- hexagonal DyCuSi(10-12) surface (P63/mmc): r2SCAN (remark: on (10−12), N next to Dy, H to Dy and Si) barrier to splitting adsorbed NH3 in r2SCAN 0.84 eV, transition-state energy for splitting NH3 in r2SCAN -0.28 eV